Calculated properties

compound	symmetry	system	method	result
Ti2Te	P63/mmc	-	r2SCAN+SOC	near-Fermi-level density of states (DOS, window half-width ≈ 0.2 eV) 0.716 states/eV per atom
MoNbSi	Ima2	-	AM05	near-Fermi-level density of states (DOS, window half-width ≈ 0.2 eV) 0.840 states/eV per atom
L12 Co₃Ta	Pm3̄m	-	HISS+SOC	near-Fermi-level density of states (DOS, window half-width ≈ 0.2 eV) 0.308 states/eV per atom; mean Fermi speed 4.602 10⁵ m/s
Nb₃Pb	Cmcm	-	DFT (r2SCAN)	near-Fermi-level density of states (DOS, window half-width ≈ 0.2 eV) 0.758 states/eV per atom
FeHfInIr	F4̄3m	(110)-plane biaxial strain: +2.4%	r2SCAN+rVV10	near-Fermi-level density of states (DOS, window half-width ≈ 0.2 eV) 0.207 states/eV per atom; mean Fermi speed 2.037 10⁵ m/s; strain energy per atom 21.00 meV/atom; half-trace of the in-plane stress tensor (compression negative) 8.412 GPa
Al₂NY₆	Fm3̄m	-	DFT (r2SCAN)	near-Fermi-level density of states (DOS, window half-width ≈ 0.2 eV) 0.788 states/eV per atom
tetragonal yttrium dicarbide	-	-	DFT (r2SCAN)	near-Fermi-level density of states (DOS, window half-width ≈ 0.2 eV) 0.248 states/eV per atom; mean Fermi speed 9.624 10⁵ m/s
Nb2TiMo2	I4/mmm	-	HSE03	near-Fermi-level density of states (DOS, window half-width ≈ 0.2 eV) 1.117 states/eV per atom
TiNi5Sb	P4/mmm	on the lattice of TiPd5Sb	DFT (r2SCAN)	near-Fermi-level density of states (DOS, window half-width ≈ 0.2 eV) 0.610 states/eV per atom
FI₃Rb₂V	Immm	at the lattice parameters of K₂VI₃F	DFT (PBEsol)	near-Fermi-level density of states (DOS, window half-width ≈ 0.2 eV) 0.382 states/eV per atom; degree of spin polarisation around E_F 100 %; maximum spin magnetic moment on a single atom 2.284 μ_B
AuLaPdY	F4̄3m	at the lattice parameters of LaYIrPd	DFT (r2SCAN)	near-Fermi-level density of states (DOS, window half-width ≈ 0.2 eV) 0.722 states/eV per atom; mean Fermi speed 4.880 10⁵ m/s; direction-averaged Drude plasma frequency 5.368 eV; bulk resistivity × MFP, directional mean 10.07 10⁻¹⁶ Ω m²
Ga2C	P63/mmc	-	mBEEF	near-Fermi-level density of states (DOS, window half-width ≈ 0.2 eV) 0.070 states/eV per atom
HfSe₂Te₂Ti	P3̄m1	-	r2SCAN+rVV10	near-Fermi-level density of states (DOS, window half-width ≈ 0.2 eV) 0.417 states/eV per atom
CuNiP₂Y	I4̄m2	at the lattice parameters of CaCuNiP₂	DFT (PBEsol)	near-Fermi-level density of states (DOS, window half-width ≈ 0.2 eV) 0.445 states/eV per atom; direction-averaged Drude plasma frequency 4.051 eV; intraband plasma energy for polarisation parallel to the basal plane 3.642 eV; intraband plasma frequency ω_p (E ∥ c) 4.764 eV; bulk resistivity × MFP, directional mean 12.61 10⁻¹⁶ Ω m²; ρλ perpendicular to the c-axis 17.77 10⁻¹⁶ Ω m²
L12 Mg3In	Pm-3m	-	vdW-DF	near-Fermi-level density of states (DOS, window half-width ≈ 0.2 eV) 0.421 states/eV per atom; mean Fermi speed 10.80 10⁵ m/s
Pb₅Sn₃	P4̄3m	-	DFT (r2SCAN)	near-Fermi-level density of states (DOS, window half-width ≈ 0.2 eV) 0.163 states/eV per atom